compound & space group & case & method & result \\
\hline
SrCF & C2/m, No. 12 & - & HSE06 & calculated band gap 5.03 eV \\
BeZn3S4 & P-4m2 & - & r2SCAN+D4 & static dielectric constant 8.2 \\
Cu3BiS4 & P-43m & - & r2SCAN & density of states within about 0.2 eV of the Fermi level 0.591 states/eV per atom \\
CdI2-type hafnium disulphide & - & +1.5% isotropic strain within the (0001) plane & r2SCAN+D3(BJ) & energy relative to the unstrained cell 5.237 meV/atom; mean in-plane stress, positive in tension 2.573 GPa \\